## rhombohedral ordered Sb$_{2}$Te$_{1.5}$S$_{1.5}$ (R3m, No. 160), (10$\bar{1}$7) facet
r2SCAN+D4 results
remark: perhaps lowered by a distortion
surface energy γ: 0.34 J m⁻²

## Sc4PtGa3 (Im-3m), (321) surface
r2SCAN results
surface energy γ: 1.25 J m⁻²

## Mn3Zn11 (Immm), (001) surface
r2SCAN results
surface energy γ: 1.01 J m⁻²

## zeta-Ti$_{4}$N$_{3}$, (10$\bar{1}$7) facet
r2SCAN results
surface energy γ: 1.73 J m⁻²

## CaRhAl4Si2 (P4/mmm), (001) surface
r2SCAN results
surface energy γ: 0.93 J m⁻²

## tetragonal calcium titanate (I4/mcm, No. 140), (310) facet
r2SCAN results
surface energy γ: 1.27 J m⁻²

## Sr3Cu4Zn4 (Immm), (110) surface
r2SCAN results
surface energy γ: 0.75 J m⁻²

## orthorhombic Sc$_{2}$SeS$_{2}$ (Fddd, No. 70), (100) facet
r2SCAN results
surface energy γ: 0.53 J m⁻²

## monoclinic ZnCrF$_{5}$ (C2/c, No. 15), (11$\bar{2}$) facet
r2SCAN+U results
surface energy γ: 0.58 J m⁻²

## triclinic Ti$_{2}$ON$_{2}$ (P1, No. 1), (1$\bar{3}$1) facet
r2SCAN+rVV10 results
surface energy γ: 1.47 J m⁻²

## monoclinic potassium tungstate (C2/m, No. 12), (001) facet
r2SCAN+U results
surface energy γ: 0.26 J m⁻²

## hexagonal Rb$_{3}$Se$_{2}$S (P$\bar{6}$2m, No. 189), (0001) facet
r2SCAN+rVV10 results
remark: may be polar
surface energy γ: 0.36 J m⁻²